Calculated properties

Compound & Space group & System & Theory & a-axis length [Å] & Length of lattice vector c [Å] & Mass per unit volume [g/cm³] & Mean NN distance [Å] & min. S–1NN distance [Å] & First-shell S bond distance (max.) [Å] & measured \\
\hline
InS & #140 & +2.25% strain applied along the [110] axis & DFT (r2SCAN) & 7.928 & 6.596 & 4.709 & 2.695 & 2.492 & 2.497 & unstrained InS (Pnnm): density 5.18 g/cm³ \\